{"formula": "octafluorocyclobutane adsorbed on bare α-quartz SiO2(0001), closed by siloxane bridges", "case": "coverage 0.70 per nm², intact", "xc": "r2SCAN+rVV10", "total Bader charge summed over the adsorbate atoms, net of nuclear charge [e]": -0.02, "adsorption-induced vacuum level shift [eV]": -0.01}
{"formula": "adsorbed cyclo-CH₂CHCHCHCHCH on the (0001) surface of ruthenium", "xc": "rev-vdW-DF2", "q_Bader(ads) [e]": -0.36, "ΔΦ (after minus before adsorption) at one adsorbate per 1.02 nm² [eV]": -0.93, "ω_max of the adsorbate (harmonic) [cm-1]": 3058}